We ran PBEsol on C₄H₂₄F₁₂N₁₂Zr₂ (P-1, No. 2) and found that its computed band gap is 4.86 eV.

We ran PBEsol on CsRbNbCl₄Br₂ (I-4m2, No. 119) (+3% uniaxial strain along [001]) and found that its D(E) averaged from about 0.2 eV below to about 0.2 eV above E_F is 1.127 states/eV per atom, its strain energy is 1.013 meV/atom and its applied uniaxial stress (σ > 0 for tension) is 0.406 GPa.